Q: What does r2SCAN give for HfZrCN (P4/mmm)?
A: The B0 is 260 GPa.